Calculated properties

1. reaction Ru(EtCp)(dmpd)* → Ru(dmpd)* + (EtCp)* on Ru(10-15) precovered with 5.9 NH per nm², 1.69 nm² cell, dmpd: 2,4-dimethylpentadienyl: RPBE//rev-vdW-DF2 (remark: the barrier may be far too high, as the path may not begin at the reactant's lowest pose; the saddle has no imaginary mode on a rigid slab; the layer rearranges into a higher form than its reference, and a lower one may exist; the search may have missed a lower arrangement of the layer; the clean surface's value is doubtful; it binds differently on the clean surface) change in transition-state energy from the clean surface, with both energies relative to the gas 2.86 eV
2. H-covered GaN(0001), reaction N2H4(g) + H* → N2H3* + H2(g) (exchange with a surface group; the molecule's H atom bonds to the surface group's H atom, and the rest of the molecule stays on the surface) at a surface Ga atom, H on three top atoms in four, 1.05 nm² cell: ωB97M-V//r²SCAN+rVV10 (remark: not checked against measurements) binding energy before reaction (negative if bound) -1.91 eV, energy of the separated products relative to the separated reactants -1.30 eV, reaction energy excluding product desorption (separated reactants to adsorbed products) -1.54 eV, E_des of the gaseous product 0.24 eV
3. Si vacancy with added 2 H near the interface of HfSiO4 on Si(001), 3.1 Å beneath the top (001) surface of Si in contact with HfSiO4, interface 1: DFT-HSE06 (remark: one site in one model; shallow levels aren't counted; includes a wider rearrangement of the stack) equilibrium charge state for any Fermi level position in the Si gap 0.00 e
4. H interstitial at Si3N4/polar Al0.25Ga0.75N interfaces, N-face (000-1) Al0.25Ga0.75N/Si3N4 interface 2, 2.0 Å on the Al0.25Ga0.75N side, bonded to 1 N in charge state +1, to 3 Al in charge state -1: DFT-HSE06 (remark: one site in one model; one charge is only metastable; this method missed its lab check; includes rebonding) mass-weighted structural difference between the equilibrium geometries in charge states +1 and 0 2.6 amu^½ Å
5. Sr-doped polar orthorhombic HfO2 (Pca2₁) with Sr on 6.25% of cation sites and charge-compensating vacancies on 3.12% of O sites, uniform cation-plane-crossing switching path through Pbcm (oxygen crosses), (001) film, ε_biax = +2%, one quasirandom Hf30Sr2O62 cell: DFT-PBEsol (remark: the same calculation in r2SCAN+rVV10 missed its lab check; real films switch at far lower fields) intrinsic coercive field for forward switching, from the steepest slope of the energy path 17.5 MV/cm, backward-switching intrinsic E_c, from the steepest gradient of the energy–polarization path 17.5 MV/cm
6. fcc platinum, Al_{Pt}–V_{Pt} complex, in the lowest-lying minimum on its diffusion path: DFT-PBEsol (remark: this method missed its lab check) relaxation volume -8.4 Å3
7. amorphous In-Ga-Zn-O (In:Ga:Zn = 1:1:2), O atom (bonded to 1 In and 2 Ga; 2.46 Å from the defect) at interstitial H (charge -1; as H on metal; nearest metals Zn at 1.6 Å, Ga at 1.8 Å, Zn at 2.9 Å, Ga at 3.0 Å and Ga at 3.3 Å): DFT-r2SCAN (remark: not checked against measurements; a learned potential made the glass; usually not the lowest form at this charge; includes a lasting rearrangement of the glass; without the cell's charged background, about 0.2 eV higher per unit of positive charge; with the core hole its sign may differ) initial-state O 1s binding energy relative to the average for oxygen in the defect-free film 0.16 eV, initial-state O 1s core-level shift (CLS) from the same atom's binding energy in the pristine structure -0.47 eV
8. Rh(CH3)F5···In(CH3)2F product complex formed by gas-phase ligand exchange between RhF6 and In(CH3)3, total spin 3/2: ωB97X-D3(BJ) In–F separation for the bond created by the reaction 1.95 Å, In-F MBO (bond formed on reaction) 0.84